Calculations on tetragonal lithium barium gallium antimonide LiBaGaSb2 in #119 with DFT (PBEsol) yield a lowest optical phonon at the zone centre (negative if imaginary) of 67.60 cm⁻¹.